Relaxed structures from a DFT study of CH3CCHCCH2 adsorbed on Al/Cu-terminated η2-CuAl(001) (axes b < c < a)

They can include metastable forms and reference structures, such as a clean host or a free molecule. Learned potentials proposed many of the starting structures, and made any amorphous part.

A slab (Al60C5Cu55H6), relaxed in rev-vdW-DF2 with the first 80 atoms held:
126
Lattice="11.861 0 0 -5.7262 10.3872 0 0 0 27.5" pbc="T T F"
Al 3.222 1.439 6
Cu 5.719 1.651 6.026
Al -0.295 3.516 6
Cu 2.202 3.728 6.026
Al 8.048 5.594 6
Cu -1.315 5.806 6.026
Al 4.531 7.671 6
Cu 7.028 7.883 6.026
Al 1.013 9.749 6
Cu 3.511 9.961 6.026
Al 8.217 1.863 6.053
Al 4.699 3.94 6.053
Al 1.182 6.018 6.053
Al -2.335 8.095 6.053
Al 6.008 10.173 6.053
Cu 1.074 1.818 7.314
Cu 9.417 3.895 7.314
Cu 5.9 5.973 7.314
Cu 2.382 8.05 7.314
Cu -1.135 10.128 7.314
Cu 10.333 1.429 7.399
Cu 6.815 3.507 7.399
Cu 3.298 5.584 7.399
Cu -0.219 7.662 7.399
Cu -3.737 9.739 7.399
Al 5.745 1.694 8.638
Al 2.228 3.772 8.638
Al -1.29 5.849 8.638
Al 7.054 7.926 8.638
Al 3.536 10.004 8.638
Al 2.954 0.985 8.86
Al -0.563 3.063 8.86
Al 7.78 5.14 8.86
Al 4.263 7.217 8.86
Al 0.745 9.295 8.86
Al 0.163 0.276 9.083
Al 8.507 2.353 9.083
Al 4.989 4.431 9.083
Al 1.472 6.508 9.083
Al -2.046 8.586 9.083
Cu 7.436 0.541 10.321
Cu 3.919 2.618 10.321
Cu 0.401 4.696 10.321
Cu -3.116 6.773 10.321
Cu 5.227 8.851 10.321
Cu 4.834 0.152 10.406
Cu 1.317 2.229 10.406
Cu -2.201 4.307 10.406
Cu 6.143 6.384 10.406
Cu 2.625 8.462 10.406
Al 9.552 0.107 11.668
Cu 0.189 0.319 11.694
Al 2.686 0.531 11.72
Al 6.035 2.185 11.668
Cu 8.532 2.397 11.694
Al -0.832 2.608 11.72
Al 2.517 4.262 11.668
Cu 5.015 4.474 11.694
Al 7.512 4.686 11.72
Al -1 6.34 11.668
Cu 1.497 6.551 11.694
Al 3.995 6.763 11.72
Al -4.518 8.417 11.668
Cu -2.02 8.629 11.694
Al 0.477 8.841 11.72
Cu 7.404 0.486 12.982
Cu 3.886 2.564 12.982
Cu 0.369 4.641 12.982
Cu -3.148 6.718 12.982
Cu 5.195 8.796 12.982
Cu 4.802 0.097 13.067
Cu 1.284 2.175 13.067
Cu -2.233 4.252 13.067
Cu 6.111 6.33 13.067
Cu 2.593 8.407 13.067
Al 0.214 0.362 14.305
Al 8.557 2.44 14.305
Al 5.04 4.517 14.305
Al 1.523 6.595 14.305
Al -1.995 8.672 14.305
Al 2.273 3.844 14.523
Al -1.248 5.918 14.529
Al 7.097 7.997 14.537
Al 5.743 1.735 14.579
Al 3.574 10.028 14.582
Al 7.82 5.192 14.729
Al 4.315 7.232 14.726
Al 0.749 9.309 14.689
Al 2.957 1.053 14.761
Al -0.536 3.115 14.751
Cu 7.672 0.939 16.034
Cu 6.765 3.378 15.988
Cu 10.216 1.324 16.055
Cu 3.199 5.451 16.069
Cu -0.301 7.521 16.061
Cu -3.795 9.607 16.083
Cu 4.213 3.049 16.207
Cu 0.643 5.13 16.186
Cu -2.85 7.21 16.183
Cu 5.481 9.306 16.17
Al 0.574 0.982 17.119
Al 5.42 5.16 17.06
Al 1.926 7.305 17.095
Al -1.57 9.35 17.119
Cu 7.857 5.271 17.22
Cu 4.357 7.4 17.203
Cu 0.844 9.477 17.158
Cu 3.096 1.158 17.276
Cu -0.517 3.186 17.261
Al 1.991 3.379 17.287
Al -1.583 5.362 17.261
Al 6.827 7.554 17.309
Al 8.754 2.85 17.519
Al 3.384 9.806 17.546
Al 5.691 1.434 17.589
C 7.8 2.02 19.122
H 6.103 3.37 19.156
C 6.482 2.381 19.445
C 3.465 10.33 19.463
C 8.441 0.99 19.914
H 5.998 1.946 20.331
H 3.706 8.362 20.336
H 5.177 9.318 20.279
C 4.089 9.391 20.454
H 8.242 1.06 21
H 3.924 9.704 21.498

A slab (Al60C5Cu55H6), relaxed in rev-vdW-DF2 with the first 80 atoms held:
126
Lattice="11.861 0 0 -5.7262 10.3872 0 0 0 27.5" pbc="T T F"
Al 3.222 1.439 6
Cu 5.719 1.651 6.026
Al -0.295 3.516 6
Cu 2.202 3.728 6.026
Al 8.048 5.594 6
Cu -1.315 5.806 6.026
Al 4.531 7.671 6
Cu 7.028 7.883 6.026
Al 1.013 9.749 6
Cu 3.511 9.961 6.026
Al 8.217 1.863 6.053
Al 4.699 3.94 6.053
Al 1.182 6.018 6.053
Al -2.335 8.095 6.053
Al 6.008 10.173 6.053
Cu 1.074 1.818 7.314
Cu 9.417 3.895 7.314
Cu 5.9 5.973 7.314
Cu 2.382 8.05 7.314
Cu -1.135 10.128 7.314
Cu 10.333 1.429 7.399
Cu 6.815 3.507 7.399
Cu 3.298 5.584 7.399
Cu -0.219 7.662 7.399
Cu -3.737 9.739 7.399
Al 5.745 1.694 8.638
Al 2.228 3.772 8.638
Al -1.29 5.849 8.638
Al 7.054 7.926 8.638
Al 3.536 10.004 8.638
Al 2.954 0.985 8.86
Al -0.563 3.063 8.86
Al 7.78 5.14 8.86
Al 4.263 7.217 8.86
Al 0.745 9.295 8.86
Al 0.163 0.276 9.083
Al 8.507 2.353 9.083
Al 4.989 4.431 9.083
Al 1.472 6.508 9.083
Al -2.046 8.586 9.083
Cu 7.436 0.541 10.321
Cu 3.919 2.618 10.321
Cu 0.401 4.696 10.321
Cu -3.116 6.773 10.321
Cu 5.227 8.851 10.321
Cu 4.834 0.152 10.406
Cu 1.317 2.229 10.406
Cu -2.201 4.307 10.406
Cu 6.143 6.384 10.406
Cu 2.625 8.462 10.406
Al 9.552 0.107 11.668
Cu 0.189 0.319 11.694
Al 2.686 0.531 11.72
Al 6.035 2.185 11.668
Cu 8.532 2.397 11.694
Al -0.832 2.608 11.72
Al 2.517 4.262 11.668
Cu 5.015 4.474 11.694
Al 7.512 4.686 11.72
Al -1 6.34 11.668
Cu 1.497 6.551 11.694
Al 3.995 6.763 11.72
Al -4.518 8.417 11.668
Cu -2.02 8.629 11.694
Al 0.477 8.841 11.72
Cu 7.404 0.486 12.982
Cu 3.886 2.564 12.982
Cu 0.369 4.641 12.982
Cu -3.148 6.718 12.982
Cu 5.195 8.796 12.982
Cu 4.802 0.097 13.067
Cu 1.284 2.175 13.067
Cu -2.233 4.252 13.067
Cu 6.111 6.33 13.067
Cu 2.593 8.407 13.067
Al 0.214 0.362 14.305
Al 8.557 2.44 14.305
Al 5.04 4.517 14.305
Al 1.523 6.595 14.305
Al -1.995 8.672 14.305
Al 2.267 3.84 14.526
Al -1.248 5.918 14.524
Al 7.097 7.993 14.527
Al 3.587 10.073 14.526
Al 5.749 1.727 14.594
Al 2.943 1.037 14.727
Al -0.545 3.105 14.738
Al 7.811 5.186 14.74
Al 0.792 9.31 14.725
Al 4.295 7.265 14.755
Cu 6.776 3.359 16.031
Cu 7.661 0.962 16.09
Cu 10.215 1.316 16.074
Cu 3.219 5.445 16.066
Cu -0.311 7.522 16.069
Cu -3.814 9.595 16.068
Cu 4.194 3.038 16.158
Cu 0.652 5.129 16.169
Cu -2.851 7.208 16.179
Cu 5.478 9.286 16.173
Al 0.572 0.981 17.106
Al 5.404 5.091 17.143
Al 1.889 7.233 17.11
Al -1.581 9.368 17.111
Cu 3.058 1.151 17.209
Cu -0.487 3.192 17.223
Al -1.586 5.35 17.238
Cu 7.854 5.265 17.23
Cu 0.843 9.463 17.208
Al 2.009 3.384 17.295
Cu 4.35 7.37 17.259
Al 6.823 7.518 17.288
Al 3.302 9.667 17.317
Al 5.641 1.47 17.61
Al 8.769 2.842 17.574
C 5.993 2 19.5
C 8.509 2.397 19.495
H 3.884 1.969 19.926
H 10.52 1.782 20.038
C 7.317 2.147 20.097
C 4.905 2.087 20.304
H -1.648 3.497 20.284
C 9.743 2.499 20.359
H 7.322 2.051 21.2
H 4.997 2.287 21.38
H 9.522 2.307 21.423

A slab (Al60C5Cu55H6), relaxed in rev-vdW-DF2 with the first 80 atoms held:
126
Lattice="11.861 0 0 -5.7262 10.3872 0 0 0 27.5" pbc="T T F"
Al 3.222 1.439 6
Cu 5.719 1.651 6.026
Al -0.295 3.516 6
Cu 2.202 3.728 6.026
Al 8.048 5.594 6
Cu -1.315 5.806 6.026
Al 4.531 7.671 6
Cu 7.028 7.883 6.026
Al 1.013 9.749 6
Cu 3.511 9.961 6.026
Al 8.217 1.863 6.053
Al 4.699 3.94 6.053
Al 1.182 6.018 6.053
Al -2.335 8.095 6.053
Al 6.008 10.173 6.053
Cu 1.074 1.818 7.314
Cu 9.417 3.895 7.314
Cu 5.9 5.973 7.314
Cu 2.382 8.05 7.314
Cu -1.135 10.128 7.314
Cu 10.333 1.429 7.399
Cu 6.815 3.507 7.399
Cu 3.298 5.584 7.399
Cu -0.219 7.662 7.399
Cu -3.737 9.739 7.399
Al 5.745 1.694 8.638
Al 2.228 3.772 8.638
Al -1.29 5.849 8.638
Al 7.054 7.926 8.638
Al 3.536 10.004 8.638
Al 2.954 0.985 8.86
Al -0.563 3.063 8.86
Al 7.78 5.14 8.86
Al 4.263 7.217 8.86
Al 0.745 9.295 8.86
Al 0.163 0.276 9.083
Al 8.507 2.353 9.083
Al 4.989 4.431 9.083
Al 1.472 6.508 9.083
Al -2.046 8.586 9.083
Cu 7.436 0.541 10.321
Cu 3.919 2.618 10.321
Cu 0.401 4.696 10.321
Cu -3.116 6.773 10.321
Cu 5.227 8.851 10.321
Cu 4.834 0.152 10.406
Cu 1.317 2.229 10.406
Cu -2.201 4.307 10.406
Cu 6.143 6.384 10.406
Cu 2.625 8.462 10.406
Al 9.552 0.107 11.668
Cu 0.189 0.319 11.694
Al 2.686 0.531 11.72
Al 6.035 2.185 11.668
Cu 8.532 2.397 11.694
Al -0.832 2.608 11.72
Al 2.517 4.262 11.668
Cu 5.015 4.474 11.694
Al 7.512 4.686 11.72
Al -1 6.34 11.668
Cu 1.497 6.551 11.694
Al 3.995 6.763 11.72
Al -4.518 8.417 11.668
Cu -2.02 8.629 11.694
Al 0.477 8.841 11.72
Cu 7.404 0.486 12.982
Cu 3.886 2.564 12.982
Cu 0.369 4.641 12.982
Cu -3.148 6.718 12.982
Cu 5.195 8.796 12.982
Cu 4.802 0.097 13.067
Cu 1.284 2.175 13.067
Cu -2.233 4.252 13.067
Cu 6.111 6.33 13.067
Cu 2.593 8.407 13.067
Al 0.214 0.362 14.305
Al 8.557 2.44 14.305
Al 5.04 4.517 14.305
Al 1.523 6.595 14.305
Al -1.995 8.672 14.305
Al 5.784 1.763 14.526
Al 2.269 3.841 14.524
Al -1.247 5.915 14.527
Al 7.104 7.996 14.526
Al 3.54 10.036 14.593
Al 2.973 1.028 14.739
Al -0.532 3.109 14.74
Al 4.309 7.233 14.725
Al 0.734 9.347 14.727
Al 7.812 5.187 14.755
Cu 10.293 1.282 16.031
Cu 6.736 3.368 16.066
Cu 3.206 5.444 16.069
Cu -0.297 7.517 16.068
Cu 5.452 9.271 16.089
Cu -3.855 9.625 16.073
Cu 7.711 0.961 16.157
Cu 4.169 3.051 16.169
Cu 0.666 5.13 16.179
Cu -2.866 7.208 16.174
Al 8.921 3.013 17.143
Al 5.407 5.155 17.11
Al 1.935 7.29 17.111
Al -1.638 9.291 17.106
Cu 3.03 1.115 17.224
Cu -0.489 3.187 17.23
Al 1.931 3.272 17.238
Cu 4.36 7.386 17.208
Cu 0.848 9.461 17.209
Al 5.526 1.306 17.295
Cu 7.868 5.292 17.259
Al -1.521 5.44 17.288
Al 6.819 7.589 17.317
Al 0.426 0.764 17.575
Al 3.431 9.779 17.608
C 0.166 0.308 19.494
C 3.783 10.312 19.498
H 1.673 10.303 19.921
H -3.557 10.058 20.037
C 10.834 0.06 20.095
C 8.421 0.024 20.3
H 1.884 1.39 20.278
C 1.401 0.399 20.357
H 5.113 10.345 21.197
H 1.178 0.213 21.422
H 8.513 0.226 21.376

A slab (Al60C5Cu55H6), relaxed in rev-vdW-DF2 with the first 80 atoms held:
126
Lattice="11.861 0 0 -5.7262 10.3872 0 0 0 27.5" pbc="T T F"
Al 3.222 1.439 6
Cu 5.719 1.651 6.026
Al -0.295 3.516 6
Cu 2.202 3.728 6.026
Al 8.048 5.594 6
Cu -1.315 5.806 6.026
Al 4.531 7.671 6
Cu 7.028 7.883 6.026
Al 1.013 9.749 6
Cu 3.511 9.961 6.026
Al 8.217 1.863 6.053
Al 4.699 3.94 6.053
Al 1.182 6.018 6.053
Al -2.335 8.095 6.053
Al 6.008 10.173 6.053
Cu 1.074 1.818 7.314
Cu 9.417 3.895 7.314
Cu 5.9 5.973 7.314
Cu 2.382 8.05 7.314
Cu -1.135 10.128 7.314
Cu 10.333 1.429 7.399
Cu 6.815 3.507 7.399
Cu 3.298 5.584 7.399
Cu -0.219 7.662 7.399
Cu -3.737 9.739 7.399
Al 5.745 1.694 8.638
Al 2.228 3.772 8.638
Al -1.29 5.849 8.638
Al 7.054 7.926 8.638
Al 3.536 10.004 8.638
Al 2.954 0.985 8.86
Al -0.563 3.063 8.86
Al 7.78 5.14 8.86
Al 4.263 7.217 8.86
Al 0.745 9.295 8.86
Al 0.163 0.276 9.083
Al 8.507 2.353 9.083
Al 4.989 4.431 9.083
Al 1.472 6.508 9.083
Al -2.046 8.586 9.083
Cu 7.436 0.541 10.321
Cu 3.919 2.618 10.321
Cu 0.401 4.696 10.321
Cu -3.116 6.773 10.321
Cu 5.227 8.851 10.321
Cu 4.834 0.152 10.406
Cu 1.317 2.229 10.406
Cu -2.201 4.307 10.406
Cu 6.143 6.384 10.406
Cu 2.625 8.462 10.406
Al 9.552 0.107 11.668
Cu 0.189 0.319 11.694
Al 2.686 0.531 11.72
Al 6.035 2.185 11.668
Cu 8.532 2.397 11.694
Al -0.832 2.608 11.72
Al 2.517 4.262 11.668
Cu 5.015 4.474 11.694
Al 7.512 4.686 11.72
Al -1 6.34 11.668
Cu 1.497 6.551 11.694
Al 3.995 6.763 11.72
Al -4.518 8.417 11.668
Cu -2.02 8.629 11.694
Al 0.477 8.841 11.72
Cu 7.404 0.486 12.982
Cu 3.886 2.564 12.982
Cu 0.369 4.641 12.982
Cu -3.148 6.718 12.982
Cu 5.195 8.796 12.982
Cu 4.802 0.097 13.067
Cu 1.284 2.175 13.067
Cu -2.233 4.252 13.067
Cu 6.111 6.33 13.067
Cu 2.593 8.407 13.067
Al 0.214 0.362 14.305
Al 8.557 2.44 14.305
Al 5.04 4.517 14.305
Al 1.523 6.595 14.305
Al -1.995 8.672 14.305
Al 5.788 1.778 14.528
Al 7.1 7.986 14.515
Al 3.575 10.07 14.525
Al 2.282 3.815 14.569
Al -1.304 5.891 14.586
Al 3.01 1.019 14.74
Al 0.783 9.35 14.704
Al -0.526 3.1 14.787
Al 7.777 5.212 14.762
Al 4.273 7.253 14.769
Cu 0.615 5.087 16.011
Cu -0.265 7.55 15.959
Cu -3.81 9.576 16.039
Cu 10.242 1.282 16.066
Cu 6.748 3.383 16.085
Cu 5.465 9.248 16.144
Cu 7.701 1.005 16.184
Cu 4.161 3.095 16.219
Cu 3.127 5.464 16.179
Cu -2.797 7.206 16.244
Al 0.587 0.954 17.044
Al 8.975 3.118 17.136
Al 5.424 5.167 17.107
Al -1.618 9.301 17.088
Cu 3.019 1.161 17.221
Cu 0.825 9.469 17.172
Al 5.496 1.324 17.294
Cu -0.484 3.167 17.318
Cu 7.947 5.313 17.28
Cu 4.307 7.36 17.284
Al 6.834 7.535 17.289
Al 3.279 9.578 17.269
Al 1.968 3.438 17.467
Al 1.717 7.117 17.505
Al -1.32 5.601 17.59
C 0.102 5.891 19.012
C 0.556 3.397 19.055
C 0.724 7.125 19.399
H 0.139 8.052 19.379
H 1.011 1.315 19.599
C 0.605 4.693 19.588
C 0.654 2.259 20.05
H 1.456 7.093 20.22
H -0.34 2.056 20.487
H 1.068 4.798 20.587
H 1.339 2.496 20.883

A slab (Al60C5Cu55H6), relaxed in rev-vdW-DF2 with the first 80 atoms held:
126
Lattice="11.861 0 0 -5.7262 10.3872 0 0 0 27.5" pbc="T T F"
Al 3.222 1.439 6
Cu 5.719 1.651 6.026
Al -0.295 3.516 6
Cu 2.202 3.728 6.026
Al 8.048 5.594 6
Cu -1.315 5.806 6.026
Al 4.531 7.671 6
Cu 7.028 7.883 6.026
Al 1.013 9.749 6
Cu 3.511 9.961 6.026
Al 8.217 1.863 6.053
Al 4.699 3.94 6.053
Al 1.182 6.018 6.053
Al -2.335 8.095 6.053
Al 6.008 10.173 6.053
Cu 1.074 1.818 7.314
Cu 9.417 3.895 7.314
Cu 5.9 5.973 7.314
Cu 2.382 8.05 7.314
Cu -1.135 10.128 7.314
Cu 10.333 1.429 7.399
Cu 6.815 3.507 7.399
Cu 3.298 5.584 7.399
Cu -0.219 7.662 7.399
Cu -3.737 9.739 7.399
Al 5.745 1.694 8.638
Al 2.228 3.772 8.638
Al -1.29 5.849 8.638
Al 7.054 7.926 8.638
Al 3.536 10.004 8.638
Al 2.954 0.985 8.86
Al -0.563 3.063 8.86
Al 7.78 5.14 8.86
Al 4.263 7.217 8.86
Al 0.745 9.295 8.86
Al 0.163 0.276 9.083
Al 8.507 2.353 9.083
Al 4.989 4.431 9.083
Al 1.472 6.508 9.083
Al -2.046 8.586 9.083
Cu 7.436 0.541 10.321
Cu 3.919 2.618 10.321
Cu 0.401 4.696 10.321
Cu -3.116 6.773 10.321
Cu 5.227 8.851 10.321
Cu 4.834 0.152 10.406
Cu 1.317 2.229 10.406
Cu -2.201 4.307 10.406
Cu 6.143 6.384 10.406
Cu 2.625 8.462 10.406
Al 9.552 0.107 11.668
Cu 0.189 0.319 11.694
Al 2.686 0.531 11.72
Al 6.035 2.185 11.668
Cu 8.532 2.397 11.694
Al -0.832 2.608 11.72
Al 2.517 4.262 11.668
Cu 5.015 4.474 11.694
Al 7.512 4.686 11.72
Al -1 6.34 11.668
Cu 1.497 6.551 11.694
Al 3.995 6.763 11.72
Al -4.518 8.417 11.668
Cu -2.02 8.629 11.694
Al 0.477 8.841 11.72
Cu 7.404 0.486 12.982
Cu 3.886 2.564 12.982
Cu 0.369 4.641 12.982
Cu -3.148 6.718 12.982
Cu 5.195 8.796 12.982
Cu 4.802 0.097 13.067
Cu 1.284 2.175 13.067
Cu -2.233 4.252 13.067
Cu 6.111 6.33 13.067
Cu 2.593 8.407 13.067
Al 0.214 0.362 14.305
Al 8.557 2.44 14.305
Al 5.04 4.517 14.305
Al 1.523 6.595 14.305
Al -1.995 8.672 14.305
Al 5.728 1.752 14.537
Al 2.276 3.86 14.537
Al -1.257 5.913 14.53
Al 7.075 8.017 14.53
Al 3.585 9.961 14.626
Al 2.927 1.032 14.732
Al -0.531 3.115 14.728
Al 7.805 5.191 14.698
Al 0.737 9.291 14.67
Al 4.326 7.245 14.814
Cu 7.614 0.909 15.882
Cu 6.771 3.374 15.949
Cu 10.233 1.322 15.985
Cu 4.192 3.008 16.106
Cu -0.291 7.505 16.056
Cu -3.834 9.59 16.08
Cu 0.67 5.127 16.162
Cu 3.283 5.403 16.166
Cu -2.866 7.203 16.156
Cu 5.377 9.337 16.391
Al 0.566 0.981 17.123
Al 1.955 7.284 17.104
Al -1.587 9.319 17.115
Cu 0.861 9.437 17.148
Cu 3.069 1.131 17.223
Cu -0.497 3.208 17.216
Cu 7.903 5.225 17.167
Al 2.018 3.373 17.292
Al -1.545 5.408 17.267
Cu 4.376 7.304 17.342
Al 6.789 7.433 17.261
Al 5.645 1.358 17.476
Al 8.762 2.823 17.456
Al 5.424 4.801 17.627
Al 3.165 10.209 17.729
C 6.43 2.457 18.943
C 8.817 1.381 19.075
C 5.634 3.622 19.358
C 7.732 2.262 19.463
H 10.92 1.042 19.596
H 4.584 3.371 19.585
C 9.974 1.376 20.06
H 6.073 4.22 20.176
H 8 2.944 20.296
H 10.156 2.371 20.506
H 9.765 0.678 20.89
